Simulation summary

| Formula | Symmetry | Case | Functional | Remark | Result |
|---|---|---|---|---|---|
| Ag3Ir3Mo2W4 | Pm | neutral point defect V_Mo (next to 4 Ag, 4 Ir, 1 Mo and 3 W), simulation box of 24 atoms | vdW-DF | - | density of states N(E) averaged over approximately E_F ± 0.4 eV 0.692 states/eV per atom |
| Ni3Pd | P4/mmm | point defect Ag_Pd, 25% Ag-doped | DFT (LDA) | - | density of states N(E) averaged over approximately E_F ± 0.4 eV 1.592 states/eV per atom; total magnetic moment per cell 8.293 μ_B; maximum spin magnetic moment on a single atom 0.683 μ_B |
| Al11La3 | C2/m | neutral point defect V_Al (10-fold site), simulation box of 28 atoms | DFT-PBE | - | density of states N(E) averaged over approximately E_F ± 0.4 eV 0.370 states/eV per atom |
| Al5Ga2 | R-3m | neutral point defect V_Ga, simulation box of 28 atoms | DFT-PBE | - | density of states N(E) averaged over approximately E_F ± 0.4 eV 0.411 states/eV per atom |
| Hf2CSn MAX phase | P63/mmc | - | LAK | doubtful | density of states N(E) averaged over approximately E_F ± 0.4 eV 0.319 states/eV per atom |
| GaInTe2 | R-3m | - | PW91 | doubtful | density of states N(E) averaged over approximately E_F ± 0.4 eV 0.371 states/eV per atom |
| GeSi8C3 | P3m1 | neutral Ge-on-Si antisite (site 5 of 8), 36-atom cell | PBE+D3 | - | density of states N(E) averaged over approximately E_F ± 0.4 eV 0.206 states/eV per atom |
| α-HgNa | - | point defect Cd_Na (14-fold site), 25% Cd-doped | revPBE+D3(BJ) | - | density of states N(E) averaged over approximately E_F ± 0.4 eV 0.408 states/eV per atom |
| HfN3TiZr | C2 | - | DFT-PBE | - | density of states N(E) averaged over approximately E_F ± 0.4 eV 0.404 states/eV per atom |
| A15 GaNb3 | Pm-3n | point defect Al_Ga, 12.5% Al-doped | LDA (VWN) | - | density of states N(E) averaged over approximately E_F ± 0.4 eV 1.275 states/eV per atom |
| Ge5Si4Sn | Cm | point defect Al_Si (site 4 of 4), sublattice concentration 1/12 | DFT-PBEsol | - | density of states N(E) averaged over approximately E_F ± 0.4 eV 0.106 states/eV per atom |
| Ni7Ag | Fm-3m | Co substituting for Ni (next to 2 Ag and 10 Ni), 14.3% Co | BLYP | - | density of states N(E) averaged over approximately E_F ± 0.4 eV 1.408 states/eV per atom; DOS spin polarization near E_F -68.74 %; total magnetic moment per cell 4.952 μ_B; maximum spin magnetic moment on a single atom 1.683 μ_B |